Calculations on La₃Ag₃Al₂ in Cmcm, #63 with r2SCAN yield an E_form of -0.36 eV atom⁻¹.

Calculations on LuScVFe₃ in P6₃mc, #186 with r2SCAN yield a maximum local magnetic moment of 2.46 Bohr magnetons, a magnetic polarization J of 0.33 T and an abs(P(EF)) of 21 %.

With HSE06, we obtain for alpha-chromium sesquioxide a magnetic moment per atom of 0.00 μ_B/atom.

With r2SCAN, we obtain for Ac₂Ge₃ in I-42d, #122 a magnetic moment per atom of 0.00 μ_B/atom.

Calculations on Lu₂FeCoC₂ in P-4m2, #115 with r2SCAN yield a maximum local magnetic moment of 1.90 Bohr magnetons, a magnetic polarization J of 0.00 T, an abs(P(EF)) of 0.00 % and an E(lowest non-FM order) − E(FM) of -107 meV per magnetic atom.

With r2SCAN, we obtain for TcMn₆Os in Amm2, #38 a magnetic moment per atom of 0.81 μ_B/atom.

Calculations on RuV₂O₅ in P2₁/c, #14 with HSE06 yield a maximum local magnetic moment of 0.96 Bohr magnetons, a magnetic polarization J of 0.29 T and an E(lowest non-FM order) − E(FM) of 5 meV per magnetic atom.

Calculations on MoAlCN in P6₃mc, #186 with r2SCAN yield an E_form of -0.57 eV atom⁻¹.

Calculations on ordered CoIn₀.₅Al₀.₅O₃ in R3, #146 with r2SCAN+U yield an E_form of -1.84 eV atom⁻¹.

Calculations on AuSiNS in P4/nnc with r2SCAN+rVV10 yield a magnetic moment per atom of 0.00 μ_B/atom.

Calculations on ZnWO₃ in C2/c, #15 with r2SCAN+U yield a net magnetic moment per magnetic atom with unconstrained spin directions of 0.00 Bohr magnetons.

With r2SCAN+rVV10, we obtain for Ba₂CaPb₂Sn₄ in C2/m, #12 a volume of 34.3 Å^3/atom.